Simulation summary

[derived from HSE06, and from the study of self-trapping (r²SCAN, with the carrier's self-interaction removed), with any spin-orbit correction] BaSnS3 (space group Pnma): calculated bandgap with any SOC correction, minus the depth of the electron polaron level = 1.24 eV
[derived from HSE06, and from the study of self-trapping (r²SCAN, with the carrier's self-interaction removed), with any spin-orbit correction] Ca3Ti2O7 (space group Cmc21): calculated bandgap with any SOC correction, minus the depth of the electron polaron level = 3.33 eV
[derived from HSE06, and from the study of self-trapping (r²SCAN, with the carrier's self-interaction removed), with any spin-orbit correction] LiNbO3-type ZnTiO3 (space group R3c): calculated bandgap with any SOC correction, minus the depth of the electron polaron level = 3.37 eV
[derived from HSE06, and from the study of self-trapping (r²SCAN, with the carrier's self-interaction removed), with any spin-orbit correction] trigonal SrGeTeO6 (space group P312): calculated bandgap with any SOC correction, minus the depth of the electron polaron level = 3.28 eV
[derived from HSE06, and from the study of self-trapping (r²SCAN, with the carrier's self-interaction removed), with any spin-orbit correction] trigonal Ca5Nb4O15 (space group P-3c1): calculated bandgap with any SOC correction, minus the depth of the electron polaron level = 3.72 eV
[derived from HSE06, and from the study of self-trapping (r²SCAN+rVV10, with the carrier's self-interaction removed), with any spin-orbit correction] α-V2O5: calculated bandgap with any SOC correction, minus the depth of the electron polaron level = 2.76 eV
[derived from HSE06, and from the study of self-trapping (r²SCAN, with the carrier's self-interaction removed), with any spin-orbit correction] LiSbO3 (space group R-3): calculated bandgap with any SOC correction, minus the depth of the electron polaron level = 3.23 eV
[derived from HSE06, and from the study of self-trapping (r²SCAN, with the carrier's self-interaction removed), with any spin-orbit correction] trigonal MgGeTeO6 (space group P-31c): calculated bandgap with any SOC correction, minus the depth of the electron polaron level = 3.22 eV
[derived from HSE06, and from the study of self-trapping (r²SCAN, with the carrier's self-interaction removed), with any spin-orbit correction] Ba2Ta2O7 (space group Cmcm): calculated bandgap with any SOC correction, minus the depth of the electron polaron level = 3.47 eV
[derived from HSE06, and from the study of self-trapping (r²SCAN, with the carrier's self-interaction removed), with any spin-orbit correction] Ba2ZnMoO6 (space group Fm-3m): calculated bandgap with any SOC correction, minus the depth of the electron polaron level = 2.44 eV
[derived from HSE06, and from the study of self-trapping (r²SCAN, with the carrier's self-interaction removed), with any spin-orbit correction] trirutile Li2GeF6: calculated bandgap with any SOC correction, minus the depth of the electron polaron level = 4.54 eV
[derived from HSE06, and from the study of self-trapping (r²SCAN, with the carrier's self-interaction removed), with any spin-orbit correction] monoclinic ordered Zr0.75Ti0.25SnO3 (space group Pm): calculated bandgap with any SOC correction, minus the depth of the electron polaron level = 1.94 eV
[derived from HSE06, and from the study of self-trapping (r²SCAN, with the carrier's self-interaction removed), with any spin-orbit correction] scheelite-type HfGeO4: calculated bandgap with any SOC correction, minus the depth of the electron polaron level = 4.15 eV
[derived from HSE06, and from the study of self-trapping (r²SCAN, with the carrier's self-interaction removed), with any spin-orbit correction] triclinic BiZrO4 (space group P-1): calculated bandgap with any SOC correction, minus the depth of the electron polaron level = 0.92 eV
[derived from HSE06, and from the study of self-trapping (r²SCAN, with the carrier's self-interaction removed), with any spin-orbit correction] orthorhombic Ti3SnO8 (space group Immm): calculated bandgap with any SOC correction, minus the depth of the electron polaron level = 2.62 eV
[derived from HSE06, and from the study of self-trapping (r²SCAN, with the carrier's self-interaction removed), with any spin-orbit correction] Mg2CdWO6 (space group P-1): calculated bandgap with any SOC correction, minus the depth of the electron polaron level = 2.38 eV